Q: What does PBE+U give for the (010) surface of TiNbO4 (space group Cmmm) (6.8 Å film)?
A: The electronic DOS in a window of about ±0.2 eV centered on the Fermi energy is 0.637 states/eV per atom.

Task: estimate the DFT-PBEsol result for Bi substituting for Sn in SnTiBa2O6 (space group P4mm) (sublattice concentration 1/4).
Answer: substitutional energy 2.83 eV

Q: What does DFT-PBE give for a (100) slab of Zn2CdS3 (space group I-4m2) (5.9 Å thick layer)?
A: The conduction band minimum below the vacuum level is 3.91 eV.

Q: What does rSCAN give for VRuCN (space group P3m1)?
A: The electronic DOS in a window of about ±0.4 eV centered on the Fermi energy is 0.533 states/eV per atom.

Q: What does DFT (LDA) give for a (110) slab of thortveitite-type scandium disilicate (15.4 Å thick layer)?
A: The conduction band minimum below the vacuum level is 3.56 eV.

Q: What does DFT (LDA) give for Si2CGe (space group P6_3mc)?
A: The electronic DOS in a window of about ±0.4 eV centered on the Fermi energy is 0.165 states/eV per atom.

Task: estimate the DFT-PBEsol result for the (100) surface of Fe2Ni3 (space group C2/m) (7.1 Å film).
Answer: workfunction 4.41 eV

Q: What does DFT-PBE give for cubic Laves phase Rh2Y?
A: The electronic DOS in a window of about ±0.4 eV centered on the Fermi energy is 0.699 states/eV per atom.

Task: estimate the PET-MAD-S 1.6 (machine-learned potential) result for Hf3Sb (space group P6_3/mmc).
Answer: formation energy from the elements -0.29 eV atom⁻¹

Q: What does DFT (LDA) give for a (100)-cut slab of Pt2GeSi (film thickness ca. 8 Å, Miller indices {110} in the underlying tetragonal lattice, Ta substitution at the outermost Ge positions)?
A: The workfunction is 4.88 eV.

Q: What does PBE+D3 give for neutral interstitial H in Li5SbO5 (space group C2/m) (cell size N_atoms = 44) (remark: doubtful: the moment doesn't fit the electron count, so bands are partly filled on this k-mesh)?
A: The net spin magnetic moment per cell is 0.778 μ_B and the largest local spin magnetic moment μ_spin is 0.406 μ_B.

Task: estimate the DFT-PBEsol result for neutral interstitial H in ReZrSi (space group P31m) (27-atom supercell, referenced to the pure elements).
Answer: formation energy -0.10 eV

Q: What does SevenNet-0 (machine-learned potential) give for a neutral O vacancy defect (site 1 of 5) in silica (space group C2) (in the oxygen-rich limit, using a cell of 24 atoms)?
A: The formation energy is 5.70 eV.

Q: What does DFT-r2SCAN give for a (11-20) slab of CdSiCTe (space group R3m) (5.8 Å thick layer)?
A: The surface energy per unit area is 0.51 J/m^2.

Task: estimate the HSE06@PBE result for the (11-20) surface of Al2PAs (space group R3m) (9.9 Å film).
Answer: calculated bandgap energy 1.56 eV

Q: What does DFT-PBEsol give for C substituting for N (next to 1 Hf and 5 Ti) in Ti3HfN2 (space group Amm2) (sublattice concentration 1/8)?
A: The electronic DOS in a window of about ±0.4 eV centered on the Fermi energy is 0.514 states/eV per atom.